We ran r²SCAN on an O atom (bonded to 2 In and 1 Zn; to 2 In and 2 Zn without the defect; 2.73 Å from the defect) at an O vacancy holding two H (charge +2; as one H on metal and a hydroxyl; the missing O was bonded to 3 In; nearest metals In at 2.1 Å, In at 2.5 Å, Zn at 2.8 Å, In at 2.9 Å and Zn at 3.4 Å) in amorphous mixed oxide of indium, gallium and zinc in the atomic proportions 4:2:3 (remark: such values missed their lab check; a learned potential made the glass) and found that its NQCC C_Q for ¹⁷O is 4.08 MHz and its quadrupolar asymmetry parameter η_Q is 0.72. When a free-standing 0.73 nm thick (111) film of Mo (Im-3m) (8 atomic layers, with 5.8 Cl atoms/nm² adsorbed in an ordered layer on the top face) is calculated with RPBE on rescaled r2SCAN geometries, the N(E_F) per atom of the conductor is 0.939 states/(eV atom). We ran LAK on r2SCAN geometries on an O atom (bonded to 3 In; 3.38 Å from the defect) at an O vacancy holding one H (charge -1; as H on metal; the missing O was bonded to 2 In and 1 Zn; nearest metals In at 1.4 Å, In at 2.4 Å, Zn at 2.6 Å, Ga at 3.1 Å and In at 3.7 Å) in reduced-density amorphous InGaZnO4 (ρ = 4.75 g cm⁻³) (remark: such values missed their lab check; a learned potential made the glass; metals trap two of the electrons, and in HSE06 such forms are almost never as stable as charge +1) and found that its NQCC C_Q for ¹⁷O is 5.27 MHz. We ran ωB97M-V//ωB97X-D3(BJ) on gaseous TiEt⁺ (rearranged, cation of: ethyltitanium) and found that its ground-state multiplicity is 3. We ran PBEsol on LuPt2Si2 (I4/mmm, no. 139) (remark: not checked against measurements; the lattice has imaginary phonons at 295 K in one or more functionals) and found that its total Fermi surface area, summed over both spins is 27.5 Å⁻², its average Fermi velocity is 5.76 ×10⁵ m/s and its density of states at the Fermi level is 0.539 states/(eV atom). We ran r²SCAN on an O atom (bonded to 1 In and 3 Zn; 3.50 Å from the defect) at an O vacancy (charge 0; the missing O was bonded to 1 In and 3 Zn; nearest metals Zn at 1.6 Å, Zn at 1.7 Å, In at 2.2 Å, Zn at 2.6 Å and Zn at 3.1 Å) in amorphous In-Zn-O with In:Zn = 1:5 (remark: such values missed their lab check; a learned potential made the glass; the sign means little, as η is near 1) and found that its NQCC C_Q for ¹⁷O is -3.92 MHz and its quadrupolar asymmetry parameter η_Q is 1. We ran HSE06-D3(BJ)//r2SCAN+rVV10 on the reaction La* + 3 F* + 3 Hacac(g) → La vacancy + La(acac)3(g) + 3 HF(g) at a top La atom (originally bonded to 9 F) on LaF3(0001) (1.33 nm² cell) (remark: r2SCAN+rVV10 missed its lab check on which materials etch) and found that its overall ΔE per removed atom is 5.06 eV. We ran LAK on r2SCAN geometries on an In atom (bonded to 6 O; 3.41 Å from the defect) at interstitial H (charge +1; as a hydroxyl; nearest metals In at 2.6 Å, In at 2.6 Å, In at 2.7 Å, In at 3.1 Å and In at 3.3 Å) in amorphous-phase In2O3 (remark: such values missed their lab check, which had only other elements; a learned potential made the glass) and found that its C_Q (e²qQ/h) of ¹¹⁵In is 191 MHz. When a Mg_Hf center in HfZrO4 (Pc, no. 7) (net magnetization 1 μB (q = +1), 0 μB (q = 0), metastable geometry for q = 0) is calculated with HSE06 (remark: the same atoms are lower as another defect; such values missed their lab check), the effective phonon energy ħΩ in charge state +1, along the +1/0 configuration coordinate is 34 meV, the lattice relaxation energy in charge state 0, starting from the relaxed structure of charge state +1 is 1.51 eV, the electron–phonon coupling strength (Huang–Rhys factor) in charge state 0, from the geometry of charge state +1 is 36, the effective phonon energy ħΩ in charge state 0, along the +1/0 configuration coordinate is 38 meV and the emission FWHM at 0 K for electron capture in charge state +1 is 0.61 eV. We ran transition-state theory on rev-vdW-DF2 with r2SCAN+rVV10's prefactor on a single Cu adatom on TiN(111), with a full layer of O in the places of the next N, and H on one O in three (remark: the same calculation in r2SCAN+rVV10 missed its lab check on barriers; the adatom is only metastable, as it can react with the surface; an idealized termination; only a scale, as the barrier is under 3 kT) and found that its hop frequency per pathway in the easiest direction at 250 °C is 7.2e+11 s⁻¹ and its hop frequency per pathway in the easiest direction at 400 °C is 1.2e+12 s⁻¹. When the gas-phase oxidative addition of SiH2Cl2 to Rh(acac) to give Rh(SiH2Cl)(acac)Cl (acac: acetylacetonate) is calculated with transition-state theory with Eckart tunneling on ωB97M-V//ωB97X-D3(BJ) (remark: this method missed its lab check on rates; in ωB97M-V at 300 °C it's limited by collisions, so only an upper bound; a ground state's spin is unsure; needs a change of spin, so may be far slower; overstated, as the saddle lies below the reactants; may be far slower at low pressure), the common logarithm of the limiting high-pressure reaction probability per collision via the singlet route at 100 °C is 0.0, the common logarithm of the limiting high-pressure reaction probability per collision via the singlet route at 200 °C is 0.0, the common logarithm of the limiting high-pressure reaction probability per collision via the singlet route at 300 °C is 0.0 and the common logarithm of the limiting high-pressure reaction probability per collision via the singlet route at 400 °C is 0.0. When the reaction O-H* + Hf(NEtMe)4 → O-Hf(NEtMe)3* + HNEtMe (first ligand exchange) on hydroxylated hexagonal La2O3(0001) surface with 10.0 OH/nm² (periodic surface cell, 1.20 nm²) is calculated with HSE06-D3(BJ)//r2SCAN+rVV10 (remark: r2SCAN+rVV10 missed its lab check on barriers), the ΔE‡_overall, largest rise from any state to a subsequent one, desorption step included is 0.44 eV. We ran B3LYP-D4/C-PCM on the second intermediate in the aqueous cleavage of the Si-O bond of Si(OH)3-OSi(OH)3 (a cluster model of SiO2) by HF with H3PO4 (3 further explicit waters, etchant at 1 mol/L, its parts already together, associative path; at this point: adduct) and found that its Si–O(leaving group) distance is 1.882 Å, its d(Si–F) of the new bond is 1.692 Å and its angle between the newly formed bond and the leaving-group bond is 178 °. When cyclo[CCHCHCHCH] adsorbed on Si-terminated CoSi2(111) precovered with 2.0 Co(Cp) per nm² (1.49 nm² cell) is calculated with RPBE//rev-vdW-DF2 (remark: the same calculation in rev-vdW-DF2 missed its lab check on clean surfaces), the formation energy with CH4(g) and H2(g) as reference states is 7.55 eV. We ran B2GP-PLYP-D3(BJ)//ωB97X-D3(BJ) on the reaction WO2(g) + e⁻ → WO⁺(g) + O(g) + 2e⁻ (remark: not checked against measurements) and found that its E_th (thermochemical, 0 K) is 14.77 eV. When B2 HfRu (r²SCAN geometry) is calculated with LAK + Boltzmann transport with a constant mean free path (remark: the same calculation in r2SCAN missed its lab check), the ordinary low-field Hall coefficient R_H at 295 K (negative for electrons) is 4.82 ×10⁻¹⁰ m³/C. When the reaction Si-F + HBr → Si-Br + HF of one molecule with one Si-F bond in fluorosilicate glass (SiOF) with 7% F (modelled as Si36F8O68) (at one 1.58 Å bond picked for a low transition state, with the attacked Si bonded to 1 F and 3 O, and the leaving F to 1 Si) is calculated with PBE0-D3(BJ) on r2SCAN+rVV10 geometries (remark: barely checked against measurements; the glass is a bond-switching model; probably about 0.2 eV too low, to judge by coupled cluster on molecules), the E_TS (vs. free gas + empty glass) is 1.43 eV and the reaction barrier measured from the molecule's most stable state beside the bond is 1.89 eV. We ran r2SCAN+rVV10//rev-vdW-DF2 on CH3C(C)CHC(C)CH3 on O/Ru(0001) at an O precoverage of 3.9 atoms/nm² (cell cross-section 1.02 nm^2) (remark: the same calculation in rev-vdW-DF2 missed its lab check on clean surfaces) and found that its formation energy with CH4(g) and H2(g) as reference states is 6.11 eV and its change in adsorbate binding energy from the clean surface (positive = weakened, negative = strengthened) is 0.87 eV. When a H_i-H_i pair in monoclinic ZrO2 (charge +1, spin 1/2, about C1 symmetry, nucleus: Zr with 7 O at 2.05 to 2.29 Å, 3.32 Å from the atom with the most spin) is calculated with PBEsol on HSE06 geometries (remark: not checked against measurements; this charge is never the stable one), the quadrupole interaction constant eQV_zz/h for zirconium-91 is -21.1 MHz. We ran CCSD(T)//ωB97X-D3(BJ) on the gas-phase reaction Rh(acac) + H2 → RhH2(acac) (acac: acetylacetonate) (remark: the same calculation in ωB97M-V missed its lab check on transition metals' reaction enthalpies; a ground state's spin is unsure; a species has a lower, rearranged form) and found that its H(products) − H(reactants) at 298 K is -103.6 kJ mol⁻¹. We ran ωB97M-V without VV10//ωB97X-D3(BJ) on gaseous [NbF5]2 (name: niobium pentafluoride dimer) and found that its dipole moment μ is 0.00 D. When the reaction [C4H9S]* + HfCl4 → Cl* + [C4H9S]HfCl3 at a full inhibitor layer of butanethiol (bound by BuSH + OH* → C4H9S* + H2O; 3.1 per nm²) on a-Ta2O5 (4.7 OH/nm²) (10 Pa gas pressure, 1.27 nm² cell) is calculated with transition-state theory on r2SCAN+rVV10 (remark: not checked against measurements; a lower path may exist; from a constrained structure, not a true saddle; one patch of a glass that a learned potential made; the products lie above the transition state; the slab has a lower form; the top may be a constrained point on the way into the layer; with estimated vibrations), the log10 of the pre-exponential factor for the reaction from the adsorbed state in s⁻¹ at 250 °C is 13.1 and the log10 of the rate constant from the adsorbed state in s⁻¹ at 250 °C is 1.2. When the removal of one surface atom as ZnF2(g) on reconstruction of the F-bearing fluorinated (10-10) face of hexagonal wurtzite ZnO, with 2.2 O removed per nm² and 2 F put in place of each (1.34 nm^2 surface supercell) is calculated with rev-vdW-DF2//r2SCAN+rVV10 (remark: not checked against measurements; a rebuilt layer, which a real surface needn't reach; an upper bound), the removal energy at the easiest site found, with any ligands taken from the surface is 2.62 eV. When an O vacancy close to the interface between SiO2 and the underlying Si3N4 (2-coordinated site (all Si) in amorphous SiO2, 2.7 Å away from interface 1) is calculated with HSE06 (remark: one site in one model; shallow levels aren't counted), the stable charge state at the VBM of amorphous Si3N4 is 2 e and the stable charge state with the Fermi level at the conduction band minimum of a-Si3N4 is -1 e. We ran r²SCAN on the Σ3 (112)[1-10] symmetric tilt CSL boundary in CsCl-type NiAl with Al substituted by Ti (on an Al site at a distance of 1.3 Å from the grain boundary plane, 1 solute atom per 0.80 nm² of boundary) (remark: not checked against measurements) and found that its E_seg vs. substitutional solute in bulk NiAl (E_seg < 0: segregation favored) is -0.01 eV. When a lone copper atom on rhodium (111) carrying 25% of a monolayer of chlorine is calculated with PBEsol (remark: the added element's arrangement is assumed), the distance to the closest Cl atom at the transition state for the easiest surface hop is 2.14 Å, the z_TS − z_top(clean) for the lowest-barrier hop is 0.24 Å, the net Bader charge at the saddle point of the lowest-energy hopping path is 0.47 e and the absolute Hirshfeld spin moment of the adatom at the saddle point of the easiest hop is 0.00 Bohr magnetons. We ran a collision-limit estimate on ωB97M-V//PBE0-D3(BJ) on the gas-phase reaction LaCp3(NMe3) → LaCp3 + NMe3 (remark: not checked against measurements) and found that its log10 of the upper limit to the high-pressure-limit rate constant (s⁻¹) at 200 °C is 9.8, its log10 of the upper limit to the high-pressure-limit rate constant (s⁻¹) at 300 °C is 11.3 and its log10 of the upper limit to the high-pressure-limit rate constant (s⁻¹) at 400 °C is 12.4. When SiMe2Cl2 adsorbed on Si(100)-(2×1), with one OH and one H on each dimer, and every OH on the same side of the row (associative (non-dissociative) adsorption at 0.85 nm⁻²) is calculated with rev-vdW-DF2//r2SCAN+rVV10 (remark: not checked against measurements), the adsorption energy (negative if bound) is -0.43 eV. When F trapped at a vacancy of N in TaN (P-62m) is calculated with PBEsol on rescaled r2SCAN geometries (remark: not checked against measurements), the common logarithm of the vacancy content per matrix atom that puts half of the F in F–vacancy complexes at 100 °C is -4.9, the common logarithm of the vacancy content per matrix atom that puts half of the F in F–vacancy complexes at 400 °C is -3.2 and the common logarithm of the vacancy content per matrix atom that puts half of the F in F–vacancy complexes at 800 °C is -2.4. We ran harmonic transition-state theory on RPBE//rev-vdW-DF2 on the reaction CH2C(N)CH2O* + O* → CH2C(N)CHO* + OH* on Cu(111) and found that its log10 of the site-normalized forward rate constant in s⁻¹ at unit coverages, 200 °C is 4.2, its log10 of the site-normalized forward rate constant in s⁻¹ at unit coverages, 300 °C is 5.7, its log10 of the site-normalized forward rate constant in s⁻¹ at unit coverages, 400 °C is 6.8 and its common logarithm of the rate constant of the back reaction in s⁻¹ per site, at 300 °C and unit coverages is -3.4. We ran RPBE on r2SCAN geometries on an extra Mg atom in amorphous Ti42Si8N50 (relaxed from the largest voids, mean over sites) (remark: the same calculation in r2SCAN missed its lab check; a learned potential made the glass; single hops understate the barrier to diffusion) and found that its single-hop diffusion barrier, easiest hop is 1.34 eV and its formation energy of the saddle-point configuration of the lowest-barrier hop, with μ_Mg = E(bulk Mg) is 1.07 eV. We ran r²SCAN on interstitial Li in amorphous ZrO2 (defect charge +1, E_F at mid-gap, mean over cells (lowest-energy site in each)) (remark: not checked against measurements; a learned potential made the glass) and found that its E_sol vs. bulk Li is -2.84 eV and its E_sol (ref. free Li atom) is -4.41 eV.